Computed values

[DFT (r2SCAN)] a-InGaZnO4, O atom (bonded to 1 In, 1 Ga and 1 Zn; 3.62 Å from the defect) at an O vacancy (charge +2; the missing O was bonded to 2 In and 1 Ga; nearest metals In at 2.3 Å, In at 2.5 Å, Ga at 3.0 Å, In at 3.2 Å and Ga at 3.4 Å) (remark: not checked against measurements; a learned potential made the glass; without the cell's charged background, about 0.2 eV higher per unit of positive charge; with the core hole its sign may differ): O 1s XPS binding energy shift (initial-state approximation) referenced to the mean of all O sites in the defect-free film = 0.07 eV, change in the atom's initial-state O 1s binding energy on introducing the defect = 0.01 eV